DFT results

When Si at the As position paired with Si at the As position (Si_{As}–Si_{As}) in zinc-blende AsGa (F-43m) (charge -1, spin 1/2, about C2v symmetry, nucleus: As with 4 Ga at 2.45 to 2.46 Å, 4.01 Å from the atom with the most spin, mean of 2 alike) is calculated with hybrid DFT (HSE06) (remark: probably depends on the cell's size), the ⁷⁵As nuclear quadrupole coupling constant is -23.8 MHz, the quadrupolar asymmetry parameter ηQ is 0.38, the Voronoi spin population of the atom is 0.011 electrons, the p contribution to the site's PAW-sphere spin magnetisation is 0.006 electrons and the atomic d spin population ρd (PAW sphere) is 0.001 electrons.